Calculated properties

Q: What does PBEsol give for the B step (close-packed, with a triangular microfacet) on the (111) surface of Co (space group Fm-3m) (unreconstructed, one layer high, from the vicinal (331) surface with terraces 5.0 Å wide, for the Co atom with 11 neighbours within 2.94 Å)?
A: The outward relaxation perpendicular to the vicinal surface relative to the bulk-terminated position is 0.04 Å, the average change from bulk in the lengths of bonds to neighboring atoms is -0.4 %, the occupied d-band center relative to the Fermi level is -2.22 eV and the on-site magnetic moment m is 1.60 μB.

Task: estimate the PBEsol result for an open-type step running in the [11-2] direction on the (111) facet with titanium termination of cubic titanium nitride (space group Fm-3m) (unreconstructed, one layer high, from the vicinal (153) surface with terraces 4.5 Å wide, second lowest-energy edge termination in PBEsol at midway chemical potentials, whose least coordinated atom is Ti with 2 neighbours, stoichiometric, for the Ti atom with 3 neighbours within 2.53 Å).
Answer: outward relaxation perpendicular to the vicinal surface relative to the bulk-terminated position -0.13 Å, average change from bulk in the lengths of bonds to neighboring atoms -4.7 % and occupied d-band center relative to the Fermi level -2.66 eV